Simulation summary

## CdZn₃SeS₂Te (space group #44)
r2SCAN results
E_f: -0.76 eV atom⁻¹

## Mo₆PtNi (space group #123), neutral molybdenum-on-platinum antisite, 32-atom supercell
LDA results
density of states N(E) averaged over approximately EF ± 0.4 eV: 0.941 states/eV per atom

## Al5P4Sb (space group Cm), Ga substituting for Al (site 5 of 5), 1 in 25
PBEsol results
substitutional energy: 0.17 eV

## Mg₂Al₂S₂Se₃ (space group #164), 2D sheet, number of layers: 1
rMGGAC results
CBM depth below vacuum: 2.65 eV

## Sr2Ag2In (space group C2/c)
TM results
density of states N(E) averaged over approximately EF ± 0.2 eV: 0.631 states/eV per atom

## Mg₂CuAs₂O₈(001) slab (space group #2), film 18.6 angstroms in thickness
optB88-vdW results
largest local magnetic moment (spin contribution): 0.578 μB

## Ba3Pb5 (space group Cmcm), As substituting for Pb (11-fold site), 1 in 20
r2SCAN results
substitutional energy: -0.37 eV

## BaPtGa₃(100) slab (space group #107), film 8.9 angstroms in thickness
optB88-vdW results
remark: doubtful
density of states N(E) averaged over approximately EF ± 0.2 eV: 0.520 states/eV per atom

## Sr₂NiTaO₆ (space group #87), lanthanum replacing strontium, sublattice concentration 1/8
r2SCAN results
a-axis length: 5.464 Å
c lattice constant: 8.112 Å
mean dopant–neighbour distance over the 12 closest atoms: 2.736 Å
relative variation of the volume per atom: 1.013 %

## LaPt4Ge12 (space group Im-3)
HSE06 results
density of states N(E) averaged over approximately EF ± 0.4 eV: 0.398 states/eV per atom

## CaCu₄Sb₂ (space group #136)
r2SCAN results
computed Eg: 0.00 eV

## La2PdAs2 (space group P63/mmc), Pt substituting for Pd, 1 in 6
r2SCAN+rVV10 results
density of states N(E) averaged over approximately EF ± 0.4 eV: 0.216 states/eV per atom

## InAu₂Sb (space group #123), germanium replacing antimony, sublattice concentration 1/8
PBEsol results
density of states N(E) averaged over approximately EF ± 0.4 eV: 0.421 states/eV per atom

## Ga₂AlNP₂(100) slab (space group #119), film 3.6 angstroms in thickness
AM05 results
remark: doubtful: it includes the strain energy of another functional's geometry
specific surface energy: 0.67 J/m²

## Sr₃TaGa₂O₉ (space group #164), neutral gallium vacancy defect, 30-atom supercell
MS1 results
density of states N(E) averaged over approximately EF ± 0.4 eV: 0.685 states/eV per atom

## Ca2Ti2SnO8 (space group C2/m)
vdW-DF2 results
computed minimum direct band gap: 3.096 eV